Calculated properties

PBEsol predicts that polar orthorhombic (Pca21) HfO2 with Al on 6.25% of the cation sites and compensating vacancies on 1.56% of the O sites ((001) film at -3% biaxial strain, one quasi-random Hf30Al2O63 cell, single domain, axis 1 the long one and 3 along the polarization as counted from fluorite) (remark: not checked against measurements) has an elastic constant C44 of 76 GPa, an elastic constant C55 of 81 GPa and an elastic constant C66 of 131 GPa. HSE06 predicts that interstitial O in zinc-blende GaAs (F-43m) has a distance from the O atom to its nearest neighbour, As (charge 0) of 1.76 Å and a distance from the O atom to its nearest neighbour, Ga (charge -2) of 2.05 Å. ωB97M-V/C-PCM//B3LYP-D4 predicts that aqueous Si–N bond cleavage in Si(NH2)3-NHSiH3 (Si3N4 cluster model) by H2O with the assistance of H3PO4 (+3 explicit H2O, 1 M etchant, associative route, 2nd alternative to the lowest route found) (remark: this method missed its lab check; ωB97M-V's Si-N barriers are far below those from measured etch rates) has a Gibbs energy barrier at 25 °C (largest rise from the reactants or any minimum reached first) of 83.2 kJ/mol. LAK on r²SCAN geometries gives an In atom (bonded to 5 O at 2.09 to 2.30 Å) in non-crystalline In–Ga–Zn oxide with [In]:[Ga]:[Zn] = 10:1:1 (undefected host, quenched structure no. 3) (remark: such values missed their lab check, which had only other elements; a learned potential made the glass; the sign means little, as η is near 1) a quadrupole coupling C_Q of ¹¹⁵In of -168 MHz. LAK on r²SCAN geometries gives an O atom (bonded to 1 In and 2 Ga at 1.85 to 2.20 Å) in amorphous InGaZnO4 (defect-free, quenched sample 1) (remark: such values missed their lab check; a learned potential made the glass) a quadrupole coupling C_Q of ¹⁷O of 4.37 MHz. PBEsol ΔSCF on r²SCAN geometries predicts that Sn on Hf's site in HfSiO4 (I41/amd) (charge -2, atom: O with 1 Si at 1.60 Å, 1 Hf at 2.10 Å and 1 Sn at 2.31 Å, 2.3 Å from the defect) (remark: such values missed their lab check) has a core-level O 1s binding-energy shift (relative to the perfect crystal) of -1.29 eV. HSE06 gives the O-H pair (O_i–H_i) in quartz (O2Si) (P3221) (minimum-energy configuration at every charge state) (remark: not checked against measurements) a relaxation volume (charge +1, Fermi level at the valence band top) of 10.1 Å³, a relaxation volume (charge +1, Fermi level at the conduction band bottom) of 26.9 Å³, a slope of the formation energy with tensile biaxial strain in the (001) plane (charge +1, Fermi level at the valence band top) of -37 meV/%, a slope of the formation energy with tensile strain under uniaxial stress along [100] (charge +1, Fermi level at the valence band top, minimum over orientations) of -24 meV/% and a slope of the formation energy with tensile strain under uniaxial stress along [100] (charge +1, Fermi level at the valence band top, maximum over orientations) of -6 meV/%. r²SCAN + Landauer transport predicts that Ag substituting for Ru at the Σ3 (112)[1-10] symmetric tilt grain boundary in CsCl-type RuAl (1.15 solute atoms per nm²) (remark: this method missed its lab check on pure metals' clean boundaries; the solute hardly binds there; the solute's site lies off the boundary plane; may not be converged) has a specific resistance added to the clean boundary's of 0.036 fΩ m², a specific resistance of 0.691 fΩ m², a mean electron reflection probability of 48.5 % and a Landauer conductance per area of 0.7013 ×10¹⁵ S/m². RPBE//rev-vdW-DF2 predicts that the reaction SiIOCH(CH2N(CH3)2)(CH3)* → SiOCH(CH2N(CH3)2)(CH3)* + I* on Ni-terminated δ-Ni2Si(100) (axes b < a < c) (remark: the saddle is mainly another motion than the bond's breaking) has an activation barrier from the adsorbed reactant of 0.23 eV. r²SCAN+rVV10 predicts that wurtzite GaN with Zn on 33.3% of the cation sites and Ta on 16.7% of the cation sites (stress-free, one quasi-random Ga24Zn16Ta8N48 cell) (remark: not checked against measurements) has a longitudinal sound speed along c at open circuit of 6.20 km/s. PBEsol ΔSCF on r²SCAN+rVV10 geometries gives a surface Al atom (bonded to 6 Ni and 2 Al, and to C of the adsorbate; 0.2 Å above the adsorbate-free surface's top heavy atom) beside intact adsorbed CF3 on pristine NiAl (110) facet (coverage 1.08 × 10¹⁴ cm⁻²) (remark: its lab check passed, but had no case like this; its calibration, in a metal, may not carry over; at best metastable, as a reacted form is lower) a core-level Al 2p3/2 binding energy (from the Fermi level, calibrated to one measured line) of 72.31 eV. rev-vdW-DF2 predicts that the reaction CH2CN* → CH2* + CN* on Si-terminated NiSi2(111) (remark: not checked against measurements) has a reaction energy (each species adsorbed separately) of 0.68 eV. r²SCAN+rVV10 gives the reaction O-H* + MoO2Cl2 → O-MoO2Cl* + HCl on OH-terminated amorphous TiO2 (4.1 OH nm⁻²) (in-plane cell area 1.46 nm²) (remark: this method missed its lab check on barriers; a higher saddle may lie on the way; one patch of a glass that a learned potential made) an activation barrier (from the adsorbed state) of 0.52 eV and a transition-state energy (relative to the separated reactants) of -0.87 eV. r²SCAN+rVV10//rev-vdW-DF2 gives BHF* dissociation to BH* + F* at the (321) surface of molybdenum (remark: the same calculation in rev-vdW-DF2 missed its lab check) an activation barrier from the adsorbed reactant of 0.34 eV. LDA on r²SCAN+rVV10 geometries predicts that a freestanding (010)-oriented ZrO2 thin film 6 cation layers thick, cut from the ferroelectric orthorhombic Pca2_1 phase (c as polar axis, both surfaces N-substituted, each with 1 × 2 N replacing 1 × 3 O per 27 Å²) (remark: not checked against measurements) has a surface energy (mean of both faces, relative to the crystal and free NH3 and H2O at 0 K) of 4.76 J/m², an energy relative to the bulk monoclinic (P21/c) phase and free NH3 and H2O at 0 K of 1368.1 meV per cation, an energy of the crystal that it was cut from relative to the bulk monoclinic (P21/c) phase of 40.1 meV per cation, an energy change from the bare film (per 3 O replaced by 2 N, taking up NH3 and giving off H2O, negative if favorable) of 4.740 eV and a magnitude of the difference between its faces' vacuum levels of 0.00 eV. PBEsol ΔSCF on HSE06+D3(BJ) geometries gives a W atom (bonded to 5 Se at 2.49 to 2.54 Å and 1 W at 3.09 Å; 2.5 Å from the defect's centre; 3.1 Å into the monolayer WSe2 from the interface) at a Se vacancy (charge -1; spin moment 1 μB; 1.6 Å into the monolayer WSe2 from the interface) in a stack of amorphous HfO2/monolayer WSe2 stack (remark: atoms' shifts narrowly missed their lab check; one small model of the interface; the mean of any spin-split line) a core-level W 4f binding-energy shift (relative to the same atom without the defect) of -0.66 eV. LAK on r²SCAN geometries predicts that an O atom (bonded to 3 In; 2.48 Å from the defect) at an O vacancy (charge +2; the missing O was bonded to 3 In and 1 Zn; nearest metals In at 2.4 Å, In at 2.4 Å, In at 2.4 Å, Zn at 2.9 Å and In at 3.2 Å) in non-crystalline In–Ga–Zn oxide with [In]:[Ga]:[Zn] = 3:1:2 (remark: such values missed their lab check; a learned potential made the glass) has a quadrupole coupling C_Q of ¹⁷O of 6.10 MHz. r2SCAN gives an O atom (neighbours Zn at 1.97 Å (which has 4 O), Zn at 2.00 Å (5 O), Ga at 2.03 Å (5 O), In at 2.35 Å (4 O); 3.25 Å from the defect) at an O vacancy holding one H (charge 0; as H on metal; the missing O was bonded to 1 In, 1 Ga and 1 Zn; nearest metals Ga at 1.7 Å, In at 1.8 Å, Zn at 2.1 Å, Ga at 3.5 Å and Zn at 3.6 Å) in non-crystalline In–Ga–Zn oxide with [In]:[Ga]:[Zn] = 1:4:1 (remark: a learned potential made the glass; it may ionize in a larger cell; this form is never the stable one in HSE06) a net s spin on the atom (in its PAW sphere) of 0.007 electrons and a net p spin on the atom (in its PAW sphere) of 0.048 electrons. ωB97M-V//ωB97X-D3(BJ) predicts that the gas-phase dissociation SeMe(SMe)⁺ → Se(SMe)⁺ + CH3 (remark: not checked against measurements) has a dissociation energy at 0 K of 2.93 eV. ωB97M-V//ωB97X-D3(BJ) gives the gas-phase dissociation GaCl2(OH)⁺ → GaCl2⁺ + OH (remark: not checked against measurements) a dissociation energy at 0 K of 1.14 eV. r2SCAN predicts that WSi2 (I4/mmm) (C11b structure, under a constant hydrostatic pressure of 4 GPa, in tension along [001], other stresses relaxed, stress and strain counted from the hydrostatic state) has a stiffness of the softest long-wavelength acoustic wave (at 5% tensile strain) of 167.4 GPa and a stiffness of the softest long-wavelength acoustic wave (at 7.5% tensile strain) of 138.8 GPa. rev-vdW-DF2 gives Al(CH3CH(CH2)CH3)2(CH2CHCH2) adsorbed on Al/Co-terminated CoAl(110) (remark: a bond is so stretched that an adsorbate may be little more than its pieces; the program warned about an electronic state; some starts fell apart, so it may be short-lived) a shortest bond from adsorbate Al to surface Co of 2.41 Å, a shortest bond from adsorbate Al to surface Al of 2.80 Å, a shortest bond from adsorbate C to surface Co of 2.06 Å, a longest Al-C bond length within the adsorbate of 2.06 Å, a longest C-C bond length within the adsorbate of 1.53 Å and a C-H bond length within the adsorbate of 1.15 Å. r2SCAN gives the vacancy-Al pair (VO–AlSi) in sinoite (N2OSi2) (q = +1) (remark: such values missed their lab check; the frozen core may make Si's shifts 10 to 20% too large) an initial-state Si 2p binding-energy shift from the perfect crystal (one atom 3.9 Å from the defect's centre) of 0.85 eV, an initial-state Si 2p binding-energy shift from the perfect crystal (mean over 2 atoms 4.7 Å from the defect's centre) of 0.86 eV and an initial-state Si 2p binding-energy shift from the perfect crystal (one atom 4.9 Å from the defect's centre) of 0.83 eV. ωB97X-D3(BJ) gives gaseous HfCp(OMe)⁺ (doublet, cation of: (cyclopentadienyl)(methoxo)hafnium) a zero-point energy of 3.461 eV.